Simulation summary

r²SCAN gives the (110) face of MnAu8Cu2 (C2/m) (7.7 Å thick film) a density of states within about 0.2 eV of the Fermi energy of 0.317 states/eV per atom and a spin polarization P close to the Fermi level of -2.59 %.
HSE gives a (001) film of SrMg2Ag (~13 Å thick, outermost Mg replaced by Cd) (remark: doubtful) a density of states within about 0.2 eV of the Fermi energy of 0.423 states/eV per atom.
GGA-PBEsol gives the (110) face of Mo5Ir4Rh (P4/mmm) (7.7 Å thick film) a density of states within about 0.2 eV of the Fermi energy of 1.007 states/eV per atom.
HSE predicts that Co2Ge (P4/nmm) has a density of states within about 0.2 eV of the Fermi energy of 0.282 states/eV per atom, a spin polarization P close to the Fermi level of 7.95 % and a highest spin magnetic moment among all atomic sites of 1.967 μB.
LDA predicts that LaRhNiSnAs (P4/nmm) has a density of states within about 0.2 eV of the Fermi energy of 0.630 states/eV per atom.
mBEEF predicts that HfTiMoNi (F-43m) has a density of states within about 0.2 eV of the Fermi energy of 0.483 states/eV per atom and an average Fermi velocity of 3.309 10⁵ m/s.
HISS gives the (100) face of ordered Ta0.5Nb2.5W (I4/mmm) (6.9 Å thick film) a density of states within about 0.2 eV of the Fermi energy of 0.878 states/eV per atom.
GGA-PBEsol gives Rb4Hg2O (C2/m) (remark: doubtful) a density of states within about 0.2 eV of the Fermi energy of 0.300 states/eV per atom.
r²SCAN predicts that the (010) face of Co2Ni3As2 (Ibam) (11.0 Å thick film) has a density of states within about 0.2 eV of the Fermi energy of 0.645 states/eV per atom, a spin polarization P close to the Fermi level of -30.00 % and a highest spin magnetic moment among all atomic sites of 1.785 μB.
LDA predicts that the (10-10) surface of Pt2PdSn6 (P-3m1) (7.9 Å film) (remark: doubtful) has a density of states within about 0.2 eV of the Fermi energy of 0.551 states/eV per atom.
HSE gives the (10-10) surface of La6AlSb2 (P-62m) (14.7 Å film) a density of states within about 0.2 eV of the Fermi energy of 1.099 states/eV per atom.
r²SCAN predicts that the (110) face of MgZrPdCu (F-43m) (6.8 Å thick film) (remark: doubtful) has a density of states within about 0.2 eV of the Fermi energy of 0.573 states/eV per atom.
r²SCAN+D3(BJ) predicts that the (100) face of YPdBC (P4/nmm) (5.6 Å thick film) has a density of states within about 0.2 eV of the Fermi energy of 0.318 states/eV per atom.
HSE gives the (010) face of Mn6Rh5Pd (Cmmm) (12.7 Å thick film) a density of states within about 0.2 eV of the Fermi energy of 0.358 states/eV per atom, a spin polarization P close to the Fermi level of 26.60 % and a highest spin magnetic moment among all atomic sites of 4.424 μB.
GGA-PBEsol predicts that the (100) face of TbNi2Ge2 (I4/mmm) (8.0 Å thick film) has a density of states within about 0.2 eV of the Fermi energy of 1.984 states/eV per atom, a spin polarization P close to the Fermi level of -65.98 % and a highest spin magnetic moment among all atomic sites of 5.845 μB.
r²SCAN predicts that the (10-10) face of Hf6AuAs2 (P-62m) (19.3 Å thick film) has a density of states within about 0.2 eV of the Fermi energy of 0.726 states/eV per atom.
BEEF-vdW predicts that the (101) face of Si4C (I4_1/amd) (10.4 Å thick film) has a density of states within about 0.2 eV of the Fermi energy of 0.274 states/eV per atom.
HSE12s gives the (11-20) face of NiB4 (R-3m) (5.8 Å thick film) a density of states within about 0.2 eV of the Fermi energy of 0.071 states/eV per atom.
BLYP gives the (110) face of RuZn4 (I4/m) (17.7 Å thick film) a density of states within about 0.2 eV of the Fermi energy of 0.379 states/eV per atom.
HSE03 gives HfTaSe2Te2 (Cm) a density of states within about 0.2 eV of the Fermi energy of 0.383 states/eV per atom.
HSE gives a (100) film of Au4Ag5In (about 7 Å thick (on the ordered crystal's own axes), with Li for the outermost Ag) (remark: doubtful) a density of states within about 0.2 eV of the Fermi energy of 0.200 states/eV per atom.
LDA predicts that the (100) face of Hf3Si (I4/mmm) (6.2 Å thick film) has a density of states within about 0.2 eV of the Fermi energy of 1.205 states/eV per atom.
GGA-PBEsol predicts that the (10-10) face of Ti6GeSi2 (P-62m) (11.9 Å thick film) has a density of states within about 0.2 eV of the Fermi energy of 0.985 states/eV per atom.
rev-vdW-DF2 gives the (100) face of Nb2In5 (P4/mbm) (5.0 Å thick film) a density of states within about 0.2 eV of the Fermi energy of 0.954 states/eV per atom.